{"compound": "monoclinic Ga₂Se₃", "method": "DFT-r2SCAN", "magnetic moment [μ_B/atom]": 0.00}
{"compound": "cubic perovskite RbVF₃", "method": "r2SCAN+U", "magnetic moment [μ_B/atom]": 0.00}
{"compound": "Ga4Bi3As", "space_group": "P-43m", "method": "r2SCAN+rVV10", "magnetic moment [μ_B/atom]": 0.00}
{"compound": "orthorhombic Co4 Ge2 Hf3 Si2", "space_group": "Immm, #71", "method": "DFT-r2SCAN", "magnetic moment [μ_B/atom]": 0.18}